Computed values

r²SCAN+D3(BJ) predicts that Nb$_4$Se$_7$S (P3m1, No. 156) has a density of states within about 0.4 eV of the Fermi level of 0.535 states/eV per atom and an energy of mixing from NbSe2 and NbS2 in the P-3m1 structure of 0.512 meV/atom. vdW-DF-C09 predicts that a (001) film of RuFeIr$_3$ (about 10 Å thick (on the ordered crystal's own axes), with Pd for the outermost Ir) has a calculated band gap of 0.00 eV. r²SCAN gives Mg$_2$ZnO$_3$(100) (Cmc2$_1$, No. 36) (4.9 Å film) a surface energy of 1.58 J/m2. optB88-vdW gives a sulfur-on-tellurium substitution in PdTe$_2$ (P$\bar{3}$m1, No. 164) (1 in 36) a density of states within about 0.4 eV of the Fermi level of 0.490 states/eV per atom.